SnS, sheet
functional: hybrid DFT (HSE06)
theoretical band-gap energy: 2.11 eV

L10 PdAu, (110)-oriented surface, 10.0 Å slab
functional: DFT (PBEsol)
theoretical band-gap energy: 0.00 eV

TiCuAl [P3m1]
functional: hybrid DFT (HSE06)
theoretical band-gap energy: 0.00 eV

rhombohedral HgZnTe2 [No. 160], (11-20)-oriented surface, 4.4 Å slab
functional: hybrid DFT (HSE06)
theoretical band-gap energy: 2.48 eV

BiSbTe3 [R3m], sheet, 2 layers
functional: PBE+rVV10L
theoretical band-gap energy: 0.44 eV

Heusler MnFe2Si, (110)-oriented surface, 7.8 Å slab
functional: DFT-LDA
remark: doubtful
theoretical band-gap energy: 0.00 eV

trigonal ZrTi2N3 [No. 164], (10-10)-oriented surface, 10.6 Å slab
functional: PW91
theoretical band-gap energy: 0.00 eV

1T-SnSe2 [P-3m1], sheet, 3 layers
functional: HSEsol
theoretical band-gap energy: 1.22 eV
measured: bulk SnSe2 (trigonal, P-3m1): band gap = 0.97 eV

β-Sn3N4 [No. 176], (0001)-oriented surface, 8.6 Å slab
functional: hybrid DFT (HSE06)
theoretical band-gap energy: 1.05 eV
measured: bulk Sn3N4 (γ, spinel, Fd-3m): band gap = 1.55 eV

Pd5Pt3Ge4Si4 [Cm]
functional: DFT (PBE)
theoretical band-gap energy: 0.00 eV

SnGe4STe4 [R3m], (11-20) surface, 8.4 Å film
functional: DFT (PBEsol)
theoretical band-gap energy: 0.63 eV

SiS2 [Pa-3]
functional: hybrid DFT (HSE06)
remark: doubtful: the cells may differ in a second way, such as a distortion that only some of them made, so their differences needn't come from the stated change
theoretical band-gap energy: 0.17 eV

monoclinic Mo2Sn2S5Se3 [No. 8]
functional: r2SCAN+rVV10
theoretical band-gap energy: 0.00 eV

orthorhombic K2Se3 [No. 36], (110)-oriented surface, 12.0 Å slab
functional: DFT (PBE)
theoretical band-gap energy: 0.98 eV

hexagonal LaYCl6 [No. 174]
functional: B3LYP
theoretical band-gap energy: 5.86 eV

orthorhombic CdHgS2 [No. 31], (100)-oriented surface, 8.3 Å slab
functional: HSE06@PBE
theoretical band-gap energy: 2.24 eV

rhombohedral InGa2Al2As5 [No. 160], (11-20)-oriented surface, 8.1 Å slab
functional: DFT-LDA
theoretical band-gap energy: 1.02 eV

orthorhombic CsRbPdBrCl5 [No. 44]
functional: DFT (r2SCAN)
theoretical band-gap energy: 1.22 eV

TiPdGe [P-62m], (10-10) surface, 15.4 Å film
functional: DFT (PBEsol)
theoretical band-gap energy: 0.00 eV

ZnSiPAs [R3m]
functional: DFT-LDA
theoretical band-gap energy: 0.00 eV

tetragonal Zr2HfGeO8 [No. 82]
functional: HSE06@PBE
theoretical band-gap energy: 6.25 eV

α-Li2O, (110)-oriented surface, 14.7 Å slab
functional: DFT (PBE)
theoretical band-gap energy: 3.45 eV
measured: bulk Li2O (Fm-3m): band gap = 8.0 eV (single crystal)

orthorhombic InGaPAs [No. 31]
functional: HSE06@PBE
theoretical band-gap energy: 0.93 eV

rhombohedral W2CoIr3 [No. 166]
functional: rVV10
remark: not the ground state
theoretical band-gap energy: 0.00 eV